Simulation summary

* SrAg in Pnma, point defect Hᵢ: r²SCAN interstitial hydrogen binding energy 0.49 eV, partial atomic volume of a single added H atom 1.1 Å³, net cell magnetic moment change ΔM for one added H atom 0.00 μB
* La₃Pd₄ in R3̄, point defect Hᵢ: r²SCAN+rVV10 interstitial hydrogen binding energy 0.25 eV, partial atomic volume of a single added H atom 4.0 Å³, net cell magnetic moment change ΔM for one added H atom 0.00 μB